Computed values

Formula	Symmetry	System	Method	Remark	γ_surf [J/m2]
ordered W0.5Mo0.5C	Imm2	(100) face, 4.3 Å film	PET-MAD-S 1.6 (machine-learned potential)	-	3.78
ordered Cd0.6Hg0.4Te	Imm2	(100) face, 4.6 Å film	HSE06	-	0.15
cobalt digermanide	C2/m	(100) face, 10.8 Å film	PBEsol	-	1.25
TlGeSbBr6	P312	(11-20) surface, 10.7 Å film	HSE06	-	0.08
Y2Pd2Ga	P4/mbm	(101) surface, 11.5 Å film	HSE06	doubtful: it includes the strain energy of another functional's geometry	1.21
Cu1 Hf4 Zn3	P4/mmm	(110) face, 11.4 Å film	PBEsol	-	1.95
B2 Ir2 Tb1	Fddd	(100) face, 4.4 Å film	PET-OMat-S (machine-learned potential)	-	1.73
Ba2Cu2HfS5	C2/m	(010) surface, 3.9 Å film	PBEsol	-	0.49
Ag1 Au1 La1 Pd1	R3m	(11-20) face, 9.2 Å film	PET-OMat-S (machine-learned potential)	-	0.85
VMnRuCo	F-43m	(110) surface, 4.1 Å film	LDA	doubtful: it includes the strain energy of another functional's geometry	3.02
B19′ TiPd	-	(010) face, 9.0 Å film	PBEsol	-	2.03
Ag1 Pt2 Sc4 Zn1	R-3m	(11-20) face, 9.3 Å film	PBEsol	-	1.32
Al1 Cu1 Ni1	I4mm	(110) face, 4.1 Å film	MACE-MPA-0 (machine-learned potential)	-	1.38
Au2 Ca1 Ga2 Sr1	P-3m1	(11-20) face, 9.1 Å film	r²SCAN+SOC	doubtful: it includes the strain energy of another functional's geometry	0.96
SrCa2Ga2	I4/mmm	(100) surface, 7.3 Å film	vdW-DF	doubtful: it includes the strain energy of another functional's geometry	0.71
Mg1 Rh2	P6_3/mmc	(10-10) face, 4.4 Å film	HSE06	doubtful: it includes the strain energy of another functional's geometry	1.74
Ca4PdIn	C2/c	(001) surface, 11.2 Å film	vdW-DF2	doubtful: it includes the strain energy of another functional's geometry	0.68
Mo4 V3	I4/mmm	(100) face, 6.1 Å film	PBEsol	-	3.51
LaPtGa3	I4mm	(100) surface, 6.5 Å film	PBEsol	-	1.29
Cu1 Sc5 Zn4	P4/mmm	(101) face, 9.6 Å film	optPBE-vdW	doubtful: it includes the strain energy of another functional's geometry	1.57
Cr1 Mo1	Fd-3m	(110) face, 8.5 Å film	PET-OMat-S+D3(BJ) (machine-learned potential)	-	3.67
Au3 Cu1 Mg4	R-3m	(11-20) face, 9.1 Å film	HSE06	doubtful: it includes the strain energy of another functional's geometry	0.92
BaSn2O3	C2/c	(110) surface, 15.0 Å film	r²SCAN+D3(BJ)	-	0.58
Ag1 Bi1 Sn2	Cmcm	(001) face, 8.5 Å film	LDA	doubtful: it includes the strain energy of another functional's geometry	0.62